Computed values

When an O atom (of a hydroxyl; neighbours Zn at 2.06 Å (which has 4 O), In at 2.23 Å (6 O), In at 2.28 Å (5 O); H at 0.982 Å; 0.98 Å from the defect) at interstitial H (charge +1; as a hydroxyl; nearest metals In at 2.4 Å, Zn at 2.5 Å, In at 2.6 Å, Zn at 2.9 Å and In at 3.2 Å) in amorphous In-Zn oxide (In:Zn = 5:1) is calculated with HSE06 ΔSCF on r2SCAN geometries (remark: a learned potential made the glass; without the cell's charged background, about 0.2 eV higher per unit of positive charge), the O 1s core-level binding energy shift relative to the O average in the defect-free film is 1.82 eV. When gaseous Ga(OiPr) (name: isopropoxogallium) is calculated with PBE0-D3(BJ)//ωB97X-D3(BJ) (remark: not checked against measurements), the vertical IP is 8.87 eV and the ionization energy (adiabatic) is 8.65 eV. We ran HSE06-D3(BJ)//r2SCAN+rVV10 on the reaction benzotriazole → C6H4N3* + H* (by N-H scission, opening one of the surface's Si-O bonds) on non-crystalline SiO2 with 4.1 surface OH groups per square nanometer (lateral cell area: 1.45 nm²) (remark: not checked against measurements; one patch of a glass that a learned potential made; the slab has a lower form) and found that its reaction energy to the adsorbed products, relative to the separated reactants is -0.48 eV. We ran HSE06 (partly with r2SCAN force constants) + T-matrix and Boltzmann transport on N-site C (C_N) in β-Si3N4 (N 2c site on the threefold axis, -1 charge state, free-carrier scattering neglected, defect concentration 1 × 10²⁰ cm⁻³, directionally averaged) (remark: the same calculation in r2SCAN missed its lab check on dopants that give free carriers; the defect's scattering is probably a little low; the change in the bonds probably reaches beyond the atoms calculated; this method makes the pure crystal's conductivity far too high) and found that its increase in inverse thermal conductivity at 300 K is 0.69 m K/kW. We ran LAK on r2SCAN geometries on a Zn atom (bonded to 4 O at 1.90 to 2.01 Å) (the lower in coupling of 2 such) in InGaZnO4 quenched into the amorphous state at 270 K ps⁻¹ (no defects, quench #5) (remark: such values missed their lab check; a learned potential made the glass) and found that its ⁶⁷Zn C_Q is -17.8 MHz. When gaseous HfCl(NH3) (name: amminechlorohafnium) is calculated with binary-encounter-Bethe (BEB) theory on Hartree-Fock orbitals with an ωB97M-V threshold (remark: not checked against measurements; its ionization threshold is unsure; Hartree-Fock's electronic state may differ from DFT's), the maximum total electron-impact ionization cross section is 12.9 Å² and the peak position of the electron-impact ionization cross section is 57 eV. When N on O's site next to N on O's site in bixbyite In2O3 (space group Ia-3) (charge +3, spin 1/2, about C1 symmetry, nucleus: N with 1 N at 1.18 Å and 2 In at 2.40 to 2.45 Å, part of the defect and with the most spin) is calculated with HSE, the ¹⁴N isotropic hyperfine coupling constant is 8.04 MHz, the ¹⁴N anisotropic hyperfine constant b (A∥ = a + 2b) is 24.2 MHz, the ¹⁴N quadrupole coupling constant e²qQ/h is 5.11 MHz, the asymmetry parameter of the electric-field-gradient (EFG) tensor is 0.03, the spin-up minus spin-down electron count in the atom's Voronoi cell is 0.430 electrons and the local s-channel spin population (PAW-sphere projection) is 0.008 electrons. When B-site Sc (Sc_B) in h-BN (space group P63/mmc) is calculated with r2SCAN+rVV10, the QTAIM charge of the Sc atom with the defect in the 0 charge state is 1.83 e and the QTAIM charge of the Sc atom with the defect in the -1 charge state is 1.76 e.